DFT results

formula; symmetry; system; method; strongest Raman line between 700 and 1400 cm⁻¹ [cm⁻¹]; scattering efficiency of the strongest Raman line between 700 and 1400 cm⁻¹ [10⁻⁹ per cm and steradian]; scattering efficiency of all the Raman lines between 700 and 1400 cm⁻¹, longitudinal ones aside [10⁻⁹ per cm and steradian]; share of the strongest Raman line between 700 and 1400 cm⁻¹ in the area of all above 50 cm⁻¹, longitudinal ones aside [%]; highest vibration at Γ, without the longitudinal shift [cm⁻¹]
Ba2CaSeO6; Fm-3m; window: 700 1400; r²SCAN; 712; 164.7; 164.7; 49; 712